MACE-MPA-0 (machine-learned potential) predicts that a neutral missing nitrogen atom (6-fold site) in ScZr6N8 [Fm-3m, no. 225] (30-atom cell, from the pure elements) has a defect formation energy of 4.40 eV.